bare Mo(110) surface, C atom (bonded to O and Co) of intact adsorbed Co(CO)3(NO), coverage 0.89 × 10¹⁴ cm⁻² / r2SCAN+rVV10 / bond length C-O 1.14 Å / bond length C-Co 1.76 Å / height above the adsorbate-free surface's top heavy atom 3.8 Å